Simulation summary

Se and Y on each other's sites in rock-salt YSe in Fm-3m (charge: 0) was studied in r2SCAN, where its formation energy of a close antisite pair equals 8.32 eV.